Q: What does r2SCAN+rVV10 give for the band of the antisymmetric deformation of CH3 bonded to N (mixed with the antisymmetric deformation of CH3 bonded to C; 5 modes per cell) at the reacting site before the step O-H* + O-Hf(NEtMe)3* → (O)2Hf(NEtMe)2* + HNEtMe (earlier: Hf(NEtMe)4 binds at O-H and loses NEtMe as HNEtMe) on amorphous SiO2 surface model (OH coverage = 4.1 nm⁻²) (supercell cross-section 1.5 nm²) (remark: such values missed their lab check in r2SCAN+rVV10; one small patch, and a learned potential made the glass)?
A: The intensity-weighted band centre (harmonic) is 1495 cm-1 and the harmonic frequency ω of the deuterated analog (D for H) is 1069 cm-1.

Task: estimate the GGA-PBEsol result for the band of the wag of PH2 bonded to Si (one mode per cell) at the reacting site after the step PH3(g) → PH2* + H* (at an adatom and the nearest rest atom (bare Si and bare Si)) on clean Si(111)-2×2 with adatoms (1.5 nm² cell) (remark: the product may have lower forms).
Answer: harmonic wavenumber 603 cm-1